Simulation summary

Task: estimate the r2SCAN meta-GGA result for cubic ScCu2Zn (Fm-3m, no. 225).
Answer: N(E) within ~0.2 eV of EF 0.575 states/eV per atom, mean magnitude of the group velocity on the Fermi surface 5.282 10⁵ m/s, shear modulus (VRH average) 34.08 GPa, aggregate Young's modulus Y (VRH) 92.75 GPa, elastic constant C11 138.7 GPa and elastic constant C12 97.10 GPa